DFT results

## HfWAg (space group P4/nmm)
r2SCAN-L results
density of states within about 0.2 eV of the Fermi energy: 0.452 states/eV per atom

## SrCuSn$_2$Ge (space group #107)
optB88-vdW results
density of states within about 0.2 eV of the Fermi energy: 0.279 states/eV per atom

## BaLaGe$_2$ (space group #63)
PBEsol results
density of states within about 0.2 eV of the Fermi energy: 0.718 states/eV per atom

## Mo4Ru5Al (space group P4/mmm), +2.25% shear strain between [100] and [001]
PBEsol results
density of states within about 0.2 eV of the Fermi energy: 0.948 states/eV per atom
strain energy: 3.500 meV/atom
shear stress: 3.544 GPa

## HfRuSi (space group #189)
LDA results
density of states within about 0.2 eV of the Fermi energy: 0.431 states/eV per atom

## L21 CrCo$_2$Ge
r2SCAN-L results
density of states within about 0.2 eV of the Fermi energy: 0.510 states/eV per atom
avg. Fermi velocity v$_F$: 2.558 10⁵ m/s
spin polarisation of the electronic states near the Fermi level: 98.54 %
maximum local spin moment: 2.224 μ_B

## Fe$_3$CoPdNi (space group #156)
LDA results
density of states within about 0.2 eV of the Fermi energy: 0.950 states/eV per atom
spin polarisation of the electronic states near the Fermi level: -23.72 %
maximum local spin moment: 2.580 μ_B
magnetocrystalline anisotropy per atom (positive favours an easy axis over an easy plane): 0.010 meV/atom
magnetocrystalline anisotropy energy density (positive for an easy axis): 0.146 MJ/m³
atomic orbital magnetic moment (most magnetic element): 0.059 μ_B

## Sr$_2$Pd$_4$As$_3$Pb (space group #115), biaxially strained by -2.25% in the (110) plane
r2SCAN results
density of states within about 0.2 eV of the Fermi energy: 0.513 states/eV per atom
mean in-plane stress σ$_∥$ (positive = tensile): -2.523 GPa

## ScBi2Se4 (space group R-3m)
vdW-DF3-opt1 results
density of states within about 0.2 eV of the Fermi energy: 0.403 states/eV per atom

## Mn2CoSn (space group F-43m), at 15 GPa
LAK results
density of states within about 0.2 eV of the Fermi energy: 0.480 states/eV per atom
avg. Fermi velocity v$_F$: 4.270 10⁵ m/s
spin polarisation of the electronic states near the Fermi level: -38.83 %
maximum local spin moment: 3.731 μ_B

## C11b Cr$_2$Al, +2% strain along [100], no Poisson relaxation
HSE12 results
density of states within about 0.2 eV of the Fermi energy: 0.398 states/eV per atom
avg. Fermi velocity v$_F$: 5.536 10⁵ m/s

## MnP-type IrSi (space group #62), +1.5% [010] uniaxial strain
vdW-DF2 results
density of states within about 0.2 eV of the Fermi energy: 0.577 states/eV per atom
uniaxial stress σ (positive in tension): 0.981 GPa